DFT results

Q: What does r2SCAN+rVV10 give for a surface Ru atom (bonded to 9 Ru, and to N and Zr of the adsorbate; 0.1 Å above the adsorbate-free surface's top heavy atom) beside intact adsorbed ZrCp(NMe2)3 on Ru(0001) (clean surface) (surface concentration Γ = 0.99 nm⁻²) (remark: partly dissociated, with a bond stretched by over 18%)?
A: The minimum bond distance r_min(Ru–Ru) is 2.63 Å, the longest Ru–Ru bond length is 2.86 Å, the Ru–N bond length to the adsorbate is 2.23 Å and the Ru–Zr bond length to the adsorbate is 2.86 Å.